Within transition-state theory on ωB97M(2)//PBE0-D3(BJ), the gas-phase reaction ZnMe(NEt2) → ZnMe(NHEt) + C2H4 (remark: not checked against measurements) is found to have a log10 k_uni (s⁻¹) in the high-pressure limit at 200 °C of -16.3, a log10 k_uni (s⁻¹) in the high-pressure limit at 300 °C of -11.0 and a log10 k_uni (s⁻¹) in the high-pressure limit at 400 °C of -7.3.
the reaction RhCp(CO)2* → Rh(CO)2* + (Cp)* on Si-terminated MnP-type RhSi(011) (axes b < a < c) was studied in r2SCAN+rVV10//rev-vdW-DF2 (remark: this method puts whole depositions too far uphill), where its reaction energy for separately adsorbed reactants and products equals -0.96 eV.
Within LDA on r2SCAN+rVV10 geometries, B_Al–O_N pair at the 180° (10-10) domain wall in wurtzite AlN (inversion domain boundary of zigzag IDB* type, charge state +1, defect occupying (0.333, 0.667, 0) and (0.333, 0.667, -0.5) in paraelectric-cell coordinates, wall area per defect 93 Å², wall advancing as a flat plane) (remark: not checked against measurements; uncorrected for its images' field, which can attract the wall) is found to have an easier-direction activation barrier for a domain-wall step across the defect of 2.074 eV, an Ea for the wall step through the defect, harder direction of 2.173 eV, an overall migration barrier of the domain wall past the defect in the easier direction of 2.976 eV and an overall energy barrier for the domain wall to pass the defect, harder direction of 3.391 eV.
the gas-phase reaction Ti(NEtMe)4 + H2 → TiH(NEtMe)3 + HNEtMe was studied in r2SCAN-D4//PBE0-D3(BJ) (remark: not checked against measurements), where its one-step enthalpic barrier at 298 K, measured from the isolated reactants equals 107.9 kJ mol⁻¹.
Rh on Hf's site in monoclinic HfO2 in P21/c (net spin 1 μB at charge 0 and 0 μB at charge -1) was studied in HSE06 (remark: the host also self-traps holes; such energies were too low in their lab check), where its vertical transition energy for radiative hole capture, initial charge state -1 equals 1.00 eV and its E_opt (vertical), hole photoionization to the valence band from charge 0 equals 2.63 eV.
Within HSE06, interstitial oxygen in amorphous indium gallium zinc oxide (In:Ga:Zn = 1:1:2) (peroxo site, q = 0 geometry: d(O–Zn) = 2.01 Å, d(O–In) = 2.17 Å, d(O′–Zn) = 1.97 Å, d(O′–In) = 2.29 Å) (remark: a learned potential made the glass; not checked against measurements, and a related check on crystals missed; one site in one model; includes a lasting rearrangement of the glass) is found to have a trap level Et − Ev (0/-2) of 1.59 eV.
interstitial hydrogen in amorphous indium zinc oxide (In:Zn = 1:2) (in charge state -1, bonded as H–O(Zn)2(In) with O–Zn 1.92, 2.04 Å and O–In 2.35 Å, next O 1.74 Å from H) was studied in r2SCAN (remark: a learned potential made the glass; this method's wavenumbers just missed their lab check), where its O-H stretching mode frequency (harmonic) equals 3062 1/cm, its O–H distance equals 1.000 Å and its Bader net charge on hydrogen equals 0.62 e.
Within r2SCAN, an In atom (bonded to 6 O; 2.79 Å from the defect) at interstitial H (charge -1; as H on metal; nearest metals In at 1.9 Å, In at 2.0 Å, In at 2.8 Å, In at 3.1 Å and In at 3.4 Å) in In-Ga-Zn oxide (amorphous, 2:2:1 metal atomic ratio) (remark: such values missed their lab check, which had only other elements; a learned potential made the glass; usually not the lowest form at this charge) is found to have an indium-115 quadrupolar coupling C_Q of 99 MHz and a quadrupolar asymmetry of 0.83.
ZrO2:Ga (Pca2₁, 6.25% cation-site substitution, 1.56% of O sites vacant for charge balance) ((111) film, +1% biaxial strain, one Zr30Ga2O63 SQS) was studied in r2SCAN (remark: not checked against measurements), where its a-axis lattice parameter equals 5.308 Å, its cell length b equals 5.074 Å and its unit-cell parameter c equals 5.099 Å.
Within r2SCAN, polar orthorhombic (Pca21) HfO2 with Y on 12.5% of the cation sites, Ge on 6.25% of the cation sites and compensating vacancies on 3.12% of the O sites (stress-free, one quasi-random Hf26Y4Ge2O62 cell) (remark: not checked against measurements) is found to have an a-axis lattice parameter of 5.248 Å, a cell length b of 5.076 Å and a unit-cell parameter c of 5.109 Å.
Within r2SCAN+rVV10//rev-vdW-DF2, the reaction cyclo[C(CHCH2)CHCHCHCH]* → cyclo[C(CHCH)CHCHCHCH]* + H* on Al/Co-terminated CoAl(110) (remark: the same calculation in rev-vdW-DF2 missed its lab check; the slab's lower magnetic state isn't used) is found to have an Ea from the adsorbed reactant of 0.35 eV.
the gas-phase dissociation AlMe(OtBu)⁺ → Al(OtBu) + CH3⁺ was studied in ωB97M-V//ωB97X-D3(BJ) (remark: not checked against measurements), where its fragmentation energy at 0 K equals 4.91 eV.
Within DLPNO-CCSD(T)/CBS//B3LYP-D4 plus ωB97M-V/SMD solvation with no outer waters and a literature proton hydration energy, the ionic dissociation of C5H9NO2 in liquid H2O yielding C5H8NO2⁻ + H⁺ (ligand, in any protonation state: L-prolinate) (remark: the same calculation in ωB97M-V/SMD missed its lab check; the method's mean absolute error on like measurements is 3.2 log units) is found to have an acid ionization constant (pK_a) at 25 °C of 13.3.
The reaction Ta(NMe2)5 → Ta(NMe2)4* + NMe2* (Ta(NMe2)5 = pentakis(dimethylamido)tantalum) at a full inhibitor layer of (dimethylamino)trimethylsilane (bound by SiMe3(NMe2) → SiC5H14N* + ½ H2; 2.0 per nm²) on pristine W(110) (surface cell area 1.48 nm²) was studied in rev-vdW-DF2//r2SCAN+rVV10 (remark: not checked against measurements; a product has no bond to the surface, and might desorb; the inhibitors move aside, over an unknown barrier), where its energy of the adsorbed products relative to the separated reactants equals 0.78 eV.
Within HSE06 on r2SCAN geometries, a Ga atom (bonded to 4 O at 1.82 to 1.90 Å) (the higher in coupling of 2 such) in In-Ga-Zn oxide (amorphous, 4:2:3 metal atomic ratio) (defect-free quenched configuration #5) (remark: such values missed their lab check; a learned potential made the glass) is found to have a ⁷¹Ga NMR quadrupolar coupling parameter C_Q of 17.0 MHz.
an adatom of Se on the S face on free-standing monolayer MoSSe (Janus 2H) was studied in r2SCAN+rVV10 (remark: not checked against measurements), where its neutral defect formation energy relative to bulk Se equals 1.17 eV.
Within RPBE//r2SCAN+rVV10, a neutral In atom on Ga's site in clean (111)B surface of GaAs with 2×2 reconstruction (1.66 nm² supercell) (remark: r2SCAN+rVV10 missed its lab check) is found to have a segregation energy from the sixth atomic layer to the second atomic layer, negative if favourable of -0.17 eV and a segregation energy from the sixth to the fourth atomic layer, negative if favourable of -0.07 eV.
Within PBEsol + non-self-consistent spin-orbit coupling on rescaled r2SCAN geometries, a suspended (10-10)-oriented film, 1.26 nm in thickness, of hexagonal WC in P-6m2, #187 (10-atomic-layer slab, asymmetrically terminated, topmost layer C, 300 K, J ∥ [0001]) (remark: not checked against measurements; functionals differ widely on its moments) is found to have a width-normalized ballistic conductance of 9.99 G₀/nm, an area-specific ballistic conductance G_bal/A of 0.616 ×10¹⁵ S/m², a Sharvin conductance per unit area relative to the bulk value of 2.58 and a conductivity normalised by its bulk value at the same constant τ of 2.06.
A Ti atom occupying a Si lattice site neighboring a Si-site vacancy (Ti_Si–V_Si) in 4H-SiC (4H polytype, charge -3, spin 1/2, on the hexagonal site of Si and the quasi-cubic site of Si, about C1 symmetry, nucleus: C with 3 Si at 1.80 to 1.82 Å, 3.37 Å from the atom with the most spin) was studied in PBEsol on HSE06 geometries, where its Voronoi spin population of the atom equals 0.110 electrons.
Within a collision-limit estimate on ωB97M-V//PBE0-D3(BJ), the gas-phase reaction Al(SH)3 → Al(SH)2 + SH (remark: not checked against measurements) is found to have a log10 of an upper bound on the high-pressure rate constant in s⁻¹ at 200 °C of -25.6, a log10 of an upper bound on the high-pressure rate constant in s⁻¹ at 300 °C of -18.0 and a log10 of an upper bound on the high-pressure rate constant in s⁻¹ at 400 °C of -12.7.
Within rev-vdW-DF2//r2SCAN+rVV10, the etch step (*O)3Si(CH3) + HF(g) + H2O(g) → (*O)3SiF + CH4(g) + H2O(g) (HF replacing CH3, with H2O as the proton's relay) on amorphous SiO2 with 4.1 Si-CH3 per nm² (initial Si site coordination: 3 O at 1.62/1.64/1.67 Å + 1 C at 1.85 Å, A_cell = 1.45 nm²) (remark: not checked against measurements; one patch of a glass that a learned potential made; one site of one small amorphous model) is found to have an E_ads of both molecules together before reaction (negative if bound) of -0.94 eV.
Within r2SCAN+rVV10, wurtzite AlN doped with Hf (6.25% of cation sites), charge-compensated by cation vacancies (2.08% of cation sites) ((0001) film, +2% biaxial strain, one Al44Hf3N48 SQS) is found to have a mean BEC of Al perpendicular to c of 2.57 e, a mean Born effective charge of aluminum parallel to the c axis of 2.74 e, a mean BEC of Hf perpendicular to c of 3.44 e, a mean Born effective charge of hafnium parallel to the c axis of 4.10 e, a mean BEC of N perpendicular to c of -2.57 e and a mean Born effective charge of nitrogen parallel to the c axis of -2.77 e.
Within HSE06 on r2SCAN+rVV10 geometries, wz-AlN with V_N at the 180° DW on (21-30) (IDB* with kinks every 2½ cells, wall stepping by motion of these kinks, +4% biaxial strain perpendicular to the polar axis, charge state +1, one defect per 83 Å² of wall area) (remark: not checked against measurements; uncorrected for its images' field, which can attract the wall) is found to have an easier-direction activation barrier for a domain-wall step across the defect of 0.388 eV, an Ea for the wall step through the defect, harder direction of 0.390 eV, an overall migration barrier of the domain wall past the defect in the easier direction of 0.800 eV and an overall energy barrier for the domain wall to pass the defect, harder direction of 0.828 eV.
wurtzite AlN with Sb on 8.33% of the cation sites (stress-free, one quasi-random Al44Sb4N48 cell) was studied in r2SCAN, where its ε⊥^S (static, E ⊥ c) equals 10.10 and its clamped static relative permittivity along the c axis equals 12.24.